r2SCAN meta-GGA gives Er2CuGa in P4/mmm a bulk modulus of 78 GPa.
r²SCAN+rVV10 predicts that Hg7Cd24PdTe32 in P2 has a theoretical band gap of 0.2 eV.
r2SCAN meta-GGA predicts that cubic intermetallic UCr2Al20 in #227 has a theoretical band gap of 0.0 eV.
r²SCAN+rVV10 predicts that Bi8CrSb3S16Br4 in C2/m has a theoretical band gap of 0.7 eV.
r²SCAN+rVV10 predicts that monoclinic BeSiO3 in #4 has a volume of 10 Å³ per atom.
r2SCAN meta-GGA predicts that NiSi64 in R-3m has a formation energy of 0.0 eV per atom.
HSE06 hybrid DFT gives orthorhombic strontium silver germanide SrAgGe2 in #62 a theoretical band gap of 0.0 eV.
r2SCAN meta-GGA gives tetragonal intermetallic SrCa2Mg in #99 a theoretical band gap of 0.0 eV.
r2SCAN meta-GGA predicts that the (110) surface of Tl2CdGeTe4 in I-42m (remark: may be polar) has a surface energy of 0.4 J/m².
r²SCAN+rVV10 predicts that tetragonal ZnGa2SiAs4 in #121 has an elongation of the equilibrium shape of 1.04, a flatness of the equilibrium shape of 1, a share of the equilibrium shape on its main form of face of 51 %, a mean surface energy of the equilibrium shape of 0.924 J/m², a formation energy of a 5 nm particle of -0.193 eV per atom and a sphericity of the equilibrium shape of 0.94.
r²SCAN+rVV10 gives a (111) slab of tetragonal strontium tin telluride SrSn3Te4 in #123 a surface energy of 0.3 J/m².
r²SCAN+rVV10 predicts that monoclinic Ca2Cl3F in #15 has a net magnetic moment of 0.0 μB per atom.
r²SCAN+rVV10 gives rhombohedral bismuth scandium sulfide BiScS3 in #161 a net magnetic moment of 0.0 μB per atom.
HSE06 hybrid DFT predicts that AlVO3 in R3c has a formation energy of -2.9 eV per atom.
HSE06 hybrid DFT gives rhombohedral SmGeO in #166 (remark: 4f levels left out) a theoretical least direct gap of 1.84 eV and a theoretical band gap with spin-orbit coupling of 1.21 eV.
r2SCAN meta-GGA gives a (20-1) slab of monoclinic AgAsO2 in #5 a surface energy of 0.5 J/m².